Simulation summary

Within PBE0-D3(BJ)//ωB97X-D3(BJ), the gas-phase electron-impact dissociative ionization YHCl2 + e⁻ → Cl⁺ + YHCl + 2e⁻ (remark: not checked against measurements) is found to have a reaction threshold energy from thermochemistry at 0 K of 18.26 eV.